low-density non-crystalline InGaZnO4 (mass density 5.24 g/cm³), O atom (bonded to 1 In and 2 Ga; 3.22 Å from the defect) at an O vacancy (charge 0; the missing O was bonded to 1 Ga and 3 Zn; nearest metals Ga at 1.6 Å, Zn at 1.7 Å, Zn at 2.5 Å, Zn at 2.6 Å and Zn at 3.7 Å) by r2SCAN (remark: not checked against measurements; a learned potential made the glass; with the core hole its sign may differ) -> initial-state O 1s core-level shift (CLS) from the mean O binding energy in the defect-free film -0.10 eV, ΔEB(O 1s, initial state) with respect to the same site in the defect-free cell -0.35 eV